DFT results

Si: silicon with 2 P added and 3 Si removed, in charge state +1, structure 023dbc was studied in r2SCAN, where its energy from the start equals -1.23 eV.